Computed values

Task: estimate the r2SCAN+rVV10 result for the reaction H2O(g) → OH* + H* (dissociative adsorption) at the two atoms of one dimer (bare C and bare C) on diamond(001)-2×1 with the rest of the surface covered by H (surface cell area 1.01 nm²).
Answer: length of the new O-C bond in the product 1.42 Å and length of the new H-C bond in the product 1.10 Å